Computed values

We ran transition-state theory on rev-vdW-DF2//r2SCAN+rVV10 on the reaction O-InMe2* + NH2 → O-InMe(CH2)* + NH3 (hydrogen abstraction by a radical; following O-H* + InMe3 → O-InMe2* + CH4; the grafted In is bonded to one O and one OH of the surface) on (101)-oriented alpha-cristobalite SiO$_2$ with a silanol number of 4.9 OH/nm2 (all single silanols) (periodic cell with a 1.63 nm² cross section) (remark: not checked against measurements; depends by tenths of an eV on whether the radical is hydrogen-bonded; depends on whether the radical takes a hydrogen bond) and found that its base-10 logarithm of the forward reaction rate (s⁻¹ per vacant site) for the gaseous reactant at 1 Torr and 100 °C is 3.1, its base-10 logarithm of the forward reaction rate (s⁻¹ per vacant site) for the gaseous reactant at 1 Torr and 200 °C is 3.1, its base-10 logarithm of the forward reaction rate (s⁻¹ per vacant site) for the gaseous reactant at 1 Torr and 300 °C is 3.2, its base-10 logarithm of the forward reaction rate (s⁻¹ per vacant site) for the gaseous reactant at 1 Torr and 400 °C is 3.2, its log10 of the rate constant (s⁻¹) for reaction from the adsorbed state at 100 °C is 10.1 and its log10 of the rate constant (s⁻¹) for reaction from the adsorbed state at 200 °C is 10.5.

When an In atom (bonded to 6 O at 2.08 to 2.35 Å) in melt-quenched amorphous InGaZnO$_4$ (quench rate 270 K/ps) (quenched structure 2, no defects) is calculated with r2SCAN with semicore states (remark: such values missed their lab check, which had only other elements; a learned potential made the glass), the C_Q (e²qQ/h) of ¹¹⁵In is 121 MHz.

When a C atom (bonded to 2 H, C and Ru) of intact adsorbed (2,4-dimethylpentadienyl)(ethylcyclopentadienyl)ruthenium on hydroxylated m-HfO$_2$($\bar{1}$11) with terminal and bridging OH coverages of 2.3 and 2.3 nm⁻² (adsorbed at a surface density of 0.76 × 10¹⁴ per cm²) is calculated with r2SCAN ΔSCF on r2SCAN+rVV10 geometries (remark: its lab check passed, but had no case like this), the C 1s core-level binding energy (CLBE, from the surface's pre-adsorption vacuum level, aligned to one measured peak) is 288.90 eV.

When a Sb-for-Si substitution in β-Si$_3$N$_4$ (P6$_3$/m, No. 176) (N↑ − N↓ equivalent to 1 μB at q = -2 and 0 μB at q = -3) is calculated with DD-r2SCAN (remark: it has rearranged away from the named sites), the transition level ε(-2/-3) measured from the VBM is 5.86 eV and the transition level ε(-2/-3) measured down from the CBM is 1.09 eV.

When the reaction Al(CH3)3* → Al(CH3)2* + CH3* on Mo(110) precovered with 10.7 F per nm² (1.12 nm² cell) is calculated with harmonic transition-state theory on RPBE//rev-vdW-DF2 (remark: the layer rearranges into a higher form than its reference, and a lower one may exist; the layer has a lower arrangement that the search missed; the saddle has no imaginary mode on a rigid slab; may be too fast, as any rise to the separated fragments isn't counted), the log10 of the forward rate constant in s⁻¹ at 200 °C is 10.0, the log10 of the forward rate constant in s⁻¹ at 300 °C is 10.5 and the log10 of the forward rate constant in s⁻¹ at 400 °C is 10.8.

We ran RPBE on an adsorbed Co monomer on Ru(0001) with a quarter monolayer of Co alloyed into the top layer (remark: not checked against measurements; the added element's arrangement is assumed) and found that its ΔE$_{hop}$, easy direction is 0.312 eV.

We ran HSE06 on r2SCAN geometries on vacancy-mediated Co diffusion in trigonal V$_2$N (P$\bar{3}$1m, No. 162) (replacing vanadium, with a vanadium-site vacancy as its partner) (remark: not checked against measurements; a lower path may be missing; a hybrid on so coarse a k-mesh is unreliable in a metal; activation energies built on it missed their lab check) and found that its migration barrier within the (001) plane is 2.39 eV.

We ran r2SCAN+rVV10 on the etch step (*Si)3SiH + I(g) → (*Si)3Si• + HI(g) (I• taking H) on Si(111) surface with each topmost Si atom bonded to one H atom (periodic slab with a lateral area of 1.15 nm²) (remark: this method missed its lab check on barriers; semilocal DFT tends to lower or remove radicals' barriers; the saddle may be that of another motion) and found that its activation energy from the adsorbed state is 0.39 eV and its overall reaction barrier, taken as the greatest climb from any state to a later one on the energy profile including desorption is 0.57 eV.

When the reactant complex of the gas-phase ligand exchange RhF6 + AlH3 → RhHF5 + AlH2F (quartet) is calculated with PBE0-D3(BJ)//ωB97X-D3(BJ) (remark: not checked against measurements), the enthalpy change from the free reactants at 298 K is -424.9 kJ mol⁻¹.

We ran one-shot HSE06 on r2SCAN+rVV10 orbitals and geometries on a free-standing (101) slab of polar orthorhombic (Pca21) Hf$_{0.5}$Zr$_{0.5}$O$_2$ with 8 cation layers (polar axis c, Hf and Zr in alternate planes, with 1 × (O replaced by N on the positive face and O replaced by F on the negative face) per 37 Å² cell) (remark: not checked against measurements; the k-mesh can miss a band edge) and found that its depth of the bulk conduction band minimum below the vacuum level of the positive polar face is 1.84 eV and its depth of the bulk conduction band minimum below the vacuum level of the negative polar face is 2.46 eV.

We ran detailed balance with unit sticking on r2SCAN+rVV10//rev-vdW-DF2 on WO$_2$Br adsorbed on the W (110) facet (remark: the same calculation in rev-vdW-DF2 missed its lab check on binding energies) and found that its common logarithm of the desorption rate coefficient k$_{des}$ in s⁻¹ at 200 °C is -42.4, its common logarithm of the desorption rate coefficient k$_{des}$ in s⁻¹ at 300 °C is -31.7 and its common logarithm of the desorption rate coefficient k$_{des}$ in s⁻¹ at 400 °C is -24.3.